DFT results

reaction of H2O with SiF3(CH2OH) in water to give CH3OH and SiF3(OH), undissociated species, c = 1 mol/L, pure H2O as implicit solvent only / LC-ωPBE-D3(BJ)/SMD//B3LYP-D4 (remark: checked against only a few measurements) / Gibbs energy of reaction at 25 °C -106.0 kJ/mol
tetragonal Ru-Al compound Ru2Al3 (I4/mmm), self-supporting film (orientation (101), thickness 1.26 nm), 21 atomic planes, both surfaces truncated at the Al plane 0.58 Å above the next Al plane, current in the [010] direction at 300 K / r2SCAN meta-GGA (remark: not checked against measurements) / ballistic conductance per width 8.37 G₀/nm / ballistic conductance per cross-sectional area 0.514 ×10¹⁵ S/m² / ratio to the bulk's ballistic conductance per area 1.05 / ratio to the bulk's conductivity (at the same constant relaxation time) 0.769
Ge–Si bond cleavage in Ge(SiH3)(OH)F-SiH3 (a cluster model of SiGe) by HF in aqueous solution, associative pathway, 3 additional explicit waters, etchant concentration 1 mol/L / ωB97M-V/SMD//B3LYP-D4 (remark: this method missed its lab check) / electronic energy of the product complex relative to the separated reactants -60.8 kJ/mol
Si(100)-(2×1) with a monolayer of hydrogen (one H on every dimerized Si), reaction Si-H* + Ta(NMe2)5 → Si-NMe2* + TaH(NMe2)4 (ligand's swap with surface hydrogen), lateral cell size 1.18 nm² / r2SCAN+rVV10 (remark: its k-points omit Γ, so the gap may be too wide) / highest occupied level of the slab (before the step, relative to vacuum) -5.26 eV / lowest unoccupied level of the slab (before the step, relative to vacuum) -3.56 eV / highest occupied level of the slab (after the step, with any gaseous product gone, relative to vacuum) -4.87 eV
the gas-phase ligand exchange Si(CH3)3(N(CH3)2) + GeH4 → SiH(CH3)3 + GeH3N(CH3)2 / ωB97X-D3(BJ) / activation entropy at 298 K and 1 bar (from separated reactants, singlet path) -179.1 J/(mol K) / zero-point contribution to the activation enthalpy (from separated reactants, singlet path) 11.0 kJ/mol
HfSiO4 (I41/amd), Al on Si's site next to Al on Si's site, charge -1, spin 1/2, about Cs symmetry, nucleus: Hf with 8 O at 2.07 to 2.32 Å, 2.19 Å from the atom with the most spin / DD-PBE0 on HSE06 geometries (remark: this charge is never the stable one; the isotropic part lacks core polarization) / isotropic ¹⁷⁷Hf hyperfine coupling a -15.5 MHz / axial ¹⁷⁷Hf hyperfine coupling b (A∥ = a + 2b) -0.79 MHz
the reaction AlH2(Cp)* → AlH2* + (Cp)* on Al/Ru-terminated RuAl(110) / harmonic transition-state theory on r2SCAN+rVV10//rev-vdW-DF2 (remark: the same calculation in rev-vdW-DF2 missed its lab check on barriers; an adsorbate's ring lies on the surface, and has nearly left its metal; only an estimate, as no saddle converged; the slab's lower magnetic state isn't used; further bonds break past the saddle) / log10 of the forward rate constant in s⁻¹ (200 °C) 5.9 / log10 of the forward rate constant in s⁻¹ (300 °C) 7.4 / log10 of the forward rate constant in s⁻¹ (400 °C) 8.5
SiH2Cl2* → SiHCl2* + H* step on Si-terminated TaSi2(10-12) at a CH3O precoverage of 7.9 nm⁻², lateral cell area: 1.53 nm² / optB88-vdW//rev-vdW-DF2 (remark: the same calculation in rev-vdW-DF2 missed its lab check on clean surfaces' barriers; the layer has a lower arrangement that the search missed; the surface itself rearranges; counts from the reactant's rearranged layer; the top may be too high, as its layer is in a higher form than the reactant's; the search may have missed a lower arrangement of the layer; may include a further rebuilding of the surface; the barrier may be too low, as DFT didn't follow the whole path; it binds differently on the clean surface) / energy of the transition state less that on the clean surface, both relative to the gas 0.98 eV
an extra Co atom in amorphous Y2Si2O7, charge +1, Fermi level at mid-gap, mean over cells' lowest sites / HSE06 on r2SCAN geometries (remark: not checked against measurements; a learned potential made the glass) / solution energy (against a free Co atom) -2.57 eV
the reaction N2H4* → 2 NH2* on Rh(111) precovered with 9.9 CO per nm², 1.01 nm² cell / harmonic transition-state theory on rev-vdW-DF2 (remark: this method missed its lab check on clean surfaces' barriers; any barrier to entering the layer is left out) / log10 of the reaction probability per collision from the gas (300 °C, if the layer doesn't block it) 0.0
*NiCl2 + *H → *NiCl + *HCl on Ni(111) / harmonic transition-state theory on r2SCAN+rVV10//rev-vdW-DF2 (remark: the same calculation in rev-vdW-DF2 missed its lab check on barriers; the saddle is only one stage's, and another may be higher; DFT didn't follow the whole path) / log10 of the forward rate constant in s⁻¹ (200 °C, per site at unit coverages) -7.9 / log10 of the forward rate constant in s⁻¹ (300 °C, per site at unit coverages) -3.9 / log10 of the forward rate constant in s⁻¹ (400 °C, per site at unit coverages) -1.1 / log10 of the backward rate constant in s⁻¹ (300 °C, per site at unit coverages) 11.9
BAs (F-43m), interstitial Cu at the coherent twin boundary on (111), a rotation twin, charge +1 / HSE06 on r2SCAN geometries (VASP) (remark: not checked against measurements; uncertain by about 0.005 eV from the potential step across the fault) / segregation energy (on the lowest site in the fault, negative if bound, from the side of the polar fault on which the guest's energy is lower) 0.010 eV / segregation energy (on the lowest site near the fault, negative if bound, from the side of the polar fault on which the guest's energy is lower) -0.007 eV
bulk InP (F-43m) in which 3.12% of the phosphorus sites are occupied by chlorine (impurity density 6.1×10²⁰ cm⁻³), periodic array of neutral dopants, at the undoped r2SCAN+rVV10 lattice, site symmetry m, no spin-orbit coupling / LAK on r2SCAN geometries (remark: not checked against measurements; the host is distorted throughout the cell) / theoretical mean energy of the impurity band in the gap (above the valence band edge) 0.32 eV / theoretical bottom of the impurity band in the gap (above the valence band edge) 0.23 eV / theoretical top of the impurity band in the gap (above the valence band edge) 0.36 eV / filling of the impurity band in the gap 100 % / share on Cl of the impurity band in the gap 9 % / share on Cl's neighbors of the impurity band in the gap 36 %
free-standing wurtzite (P6_3mc) GaN(0001) slab with 7 cation layers, 2×2 periodicity with 3 × (OH⁻ on the positive-polarization face + H⁺ on the negative-polarization face), Al_Ga doping of 1 per 35 Å² cell in the outermost cation layer at the negative-polarization face / one-shot HSE06 on r2SCAN+rVV10 orbitals and geometries (remark: the same calculation in r2SCAN+rVV10 missed its lab check) / segregation energy from the film's middle (negative if favorable) 0.002 eV per Al
amorphous Ga-Zn oxide (Ga:Zn = 1:5), O atom (bonded to 1 Ga and 3 Zn; 3.93 Å from the defect) at an O vacancy holding one H (charge -1; as H on metal; the missing O was bonded to 1 Ga and 3 Zn; nearest metals Ga at 1.6 Å, Zn at 1.7 Å, Zn at 2.1 Å, Zn at 2.2 Å and Zn at 3.0 Å) / LAK on r2SCAN geometries (remark: such values missed their lab check; a learned potential made the glass; it may ionize in a larger cell; metals trap two of the electrons, and in HSE06 such forms are almost never as stable as charge +1) / quadrupole coupling C_Q of ¹⁷O -3.50 MHz
F_O in amorphous In-Ga-Zn-O (In:Ga:Zn = 3:1:1), at the oxygen site whose three bonds to indium measured 2.06, 2.06 and 2.17 Å before defect formation / DD-PBE0 (remark: a learned potential made the glass; not checked against measurements; one site in one model; it settled at another place or with other bonds; includes a lasting rearrangement of the glass) / Fermi level, counted upwards from the conduction band minimum, at which the ion takes two electrons and parts into a neutral O vacancy and a distant ion (charge +1) 0.23 eV